{"formula": "orthorhombic Sc2PSe", "sg": "Pmmn, No. 59", "case": "(001) biaxial strain, ε = +1.5%", "xc": "optPBE-vdW", "V/N [Å³/atom]": 20.3}
{"formula": "tetragonal hafnium germanide Hf3Ge2", "sg": "P4/mbm, No. 127", "case": "+2.25% [001]/[110] shear strain", "xc": "r2SCAN", "mean NN distance [Å]": 2.697, "shortest Ge nearest-neighbour distance [Å]": 2.631, "longest center-to-vertex distance in the Ge coordination polyhedron [Å]": 2.873}
{"formula": "monoclinic iridium palladium nickel silicide IrPd2NiSi4", "sg": "Pm, No. 6", "xc": "LDA", "V/N [Å³/atom]": 13.6}
{"formula": "tetragonal W-Pt compound WPt5", "sg": "P4/mmm, No. 123", "xc": "TM", "V/N [Å³/atom]": 15.1}
{"formula": "YCuF6", "sg": "R-3", "xc": "rSCAN", "remark": "doubtful: it includes the strain energy of another functional's geometry", "formation enthalpy [eV per atom]": -3.03}
{"formula": "hexagonal ordered Mg0.5Zn0.5Se", "sg": "P-6m2, No. 187", "case": "+3% [0001] uniaxial strain", "xc": "LDA", "V/N [Å³/atom]": 23.2}
{"formula": "BiSbO4", "sg": "Cmmm", "xc": "r2SCAN", "formation enthalpy [eV per atom]": -1.41}
{"formula": "rhombohedral HfSiC2", "sg": "R3m, No. 160", "case": "+2.25% strain along the [0001] axis, no transverse cell relaxation", "xc": "r2SCAN", "energy at which optical absorption first reaches 10 per micrometre [eV]": 2.014, "spectral reflectance at 589 nm [%]": 35.27, "index of refraction n for 589 nm light": 3.826, "extinction coefficient at 589 nm": 0.593, "index of refraction n for 193 nm light": 2.563, "extinction coefficient at 193 nm": 2.126}
{"formula": "tetragonal platinum zirconium oxide Pt2Zr2O", "sg": "P4/mmm, No. 123", "xc": "r2SCAN", "DOS within ~0.2 eV of EF [states/eV per atom]": 0.660, "Voigt–Reuss–Hill shear modulus [GPa]": 35.86, "E_VRH [GPa]": 101.3, "C11 [GPa]": 309.1, "C12 [GPa]": 142.0, "C13 [GPa]": 130.2}
{"formula": "monoclinic iron nickel sulfide FeNi2S4", "sg": "C2/m, No. 12", "xc": "HSE06", "remark": "doubtful", "calculated VBM–CBM gap [eV]": 0.00}
{"formula": "ilmenite LiNbO3", "case": "+2.25% strain along the [1-100] axis, no transverse cell relaxation", "xc": "r2SCAN", "strain energy [meV atom⁻¹]": 3.525, "uniaxial stress (tension positive) [GPa]": 4.886}
{"formula": "trigonal magnesium lead fluoride Mg2PbF6", "sg": "P-31m, No. 162", "xc": "PBEsol", "formation enthalpy [eV per atom]": -3.13}
{"formula": "BaAgTeF", "sg": "P4/nmm", "case": "on the lattice of EuAgTeF", "xc": "PBEsol", "Voigt–Reuss–Hill shear modulus [GPa]": 30.73, "E_VRH [GPa]": 82.59, "C11 [GPa]": 143.0, "C12 [GPa]": 77.77, "C13 [GPa]": 77.09}
{"formula": "trigonal Ca-Y-Zn-Ga compound CaYZn2Ga2", "sg": "P-3m1, No. 164", "case": "(0001) biaxial strain, ε = +1%", "xc": "r2SCAN", "V/N [Å³/atom]": 21.1}
{"formula": "rutile MgF2", "case": "(001) biaxial strain, ε = -2%", "xc": "LDA", "calculated VBM–CBM gap [eV]": 7.00, "observed": "unstrained MgF2 (P42/mnm): optical gap = 11.8 eV (single crystal)"}
{"formula": "TaAl2", "sg": "P6422", "xc": "rev-vdW-DF2", "calculated VBM–CBM gap [eV]": 0.00}